First-principles data

Compound & Space group & Theory & Remark & Enthalpy of formation [eV/atom] & lab value \\
\hline
tetragonal GaAl4As2Bi3 & I-4m2, tetragonal & TPSS & - & -0.02 & - \\
monoclinic Sr2Sb5As & Cm, monoclinic & HSE06 & doubtful: it includes the strain energy of another functional's geometry & -0.52 & - \\
tetragonal Ru3PtCu2Al6 & I4mm, tetragonal & PBEsol & - & -0.63 & - \\
cubic Mo3Pb & Pm-3n, cubic & r²SCAN & - & 0.41 & - \\
orthorhombic CdHgZnTe3 & Imm2, orthorhombic & PET-OMAD-S (machine-learned potential) & - & -0.30 & - \\
Ga3Al2NSb4 & R3m & PBEsol & - & 0.10 & - \\
trigonal HfNb3Ga2N2 & P3m1, trigonal & PBEsol & - & -0.91 & - \\
LaAgMg4In & P4/mmm & PBEsol+D3(BJ) & - & -0.21 & - \\
CsNa4H5 & C2/m & LDA & doubtful: it includes the strain energy of another functional's geometry & -0.24 & - \\
orthorhombic BaAg2SiS4 & I222, orthorhombic & PBEsol & - & -0.94 & - \\
tetragonal TiZrV2Si2 & I4mm, tetragonal & r2SCAN+SOC & - & -0.73 & - \\
hexagonal SrCd2Al3 & P6/mmm, hexagonal & r²SCAN & - & -0.14 & - \\
orthorhombic MoNi5 & Cmmm, orthorhombic & PBEsol & - & -0.06 & - \\
YScIn2N4 & Cm & PBEsol & - & -0.89 & - \\
tetragonal Li2SrGeS4 & I-42m, tetragonal & PET-OMat-S (machine-learned potential) & - & -1.26 & - \\
trigonal K2NaTa3O9 & P-3m1, trigonal & r²SCAN & - & -2.91 & - \\
monoclinic Zn2OS & Cm, monoclinic & LDA & doubtful: it includes the strain energy of another functional's geometry & -1.23 & - \\
monoclinic V4I5Br3 & Cm, monoclinic & BEEF-vdW & not the ground state & -0.84 & - \\
cubic niobium trialuminide (NbAl3) & Pm-3m, cubic & RPA@r2SCAN & - & -0.28 & NbAl3 (I4/mmm): formation enthalpy -28.4 kcal/mol (298 K) \\
monoclinic AsSeCl & P21/m, monoclinic & rVV10 & - & -0.46 & - \\
tetragonal CaLa2In & P4/mmm, tetragonal & HSE06 & doubtful: it includes the strain energy of another functional's geometry & -0.24 & - \\
orthorhombic Ba6ZrTe3Se5 & Fmm2, orthorhombic & LDA & doubtful: it includes the strain energy of another functional's geometry & -1.75 & - \\
trigonal MnHfN2 & P3m1, trigonal & r²SCAN & doubtful: a missing or small moment may come from starting with too little spin, or none & -0.94 & - \\
Y4C3 & I-43d & r²SCAN & - & -0.46 & - \\
tetragonal LaTiN2 & P4/mmm, tetragonal & r²SCAN & - & -1.50 & - \\
cubic Sr2LuFeO6 & Fm-3m, cubic & PBEsol & not the ground state & -2.57 & - \\
Y2NiIn & P4/mmm & PBEsol & - & -0.46 & - \\
hexagonal CaLiAl & P-62m, hexagonal & r²SCAN & - & -0.06 & - \\
Pd6CuAg2Zn3 & P-1 & PBEsol & - & -0.25 & - \\
hexagonal NaMgP & P-6m2, hexagonal & r²SCAN & - & -0.55 & - \\
orthorhombic silicon(IV) sulfide (SiS2) & Pna21, orthorhombic & LDA & - & -0.73 & SiS2 (Ibam): formation enthalpy -250.6 kJ/mol, or -0.8658 eV/atom (298 K) \\
tetragonal Ca2InGaN2 & P4mm, tetragonal & LDA & - & -0.89 & - \\